DFT results

Task: estimate the LAK on r2SCAN geometries result for an O vacancy (charge +1; the missing O was bonded to 1 In, 1 Ga and 2 Zn; nearest metals Ga at 2.0 Å, In at 2.1 Å, Zn at 2.7 Å, Zn at 2.8 Å and In at 3.3 Å) in low-density a-InGaZnO$_4$ (ρ = 4.75 g/cm³) (remark: not checked against measurements; a learned potential made the glass; this form is never the stable one in HSE06).
Answer: rms EPR linewidth ΔB$_{rms}$ (whole pattern, In, Ga and H hyperfine structure) 371.2 mT, overall ESR hyperfine broadening from In, Ga and H nuclei (standard deviation σ, single dominant nucleus excluded) 73.4 mT and spin participation number divided by the number of atoms in the cell (N ≈ 170) 0.055